Calculated properties

crystal, space group, functional, result
orthorhombic KVO₃·H₂O, Pnma, r²SCAN, average volume per atom 12.5 Å3/atom
monoclinic ScGaO₃ (100) surface, C2/m, "HSE06, as a correction to r2SCAN", EA (HSE06) 2.07 eV; ionization energy (HSE06) 7.40 eV
hexagonal KZr₂O₃, P6₃/mmc, r²SCAN, formation energy per atom -2.60 eV atom⁻¹
monoclinic Li₆YN₃, C2/m, "the study of doping limits (r2SCAN, against HSE06's band edges)", depth of the n-type pinning level below the bottom of the conduction band 1.12 eV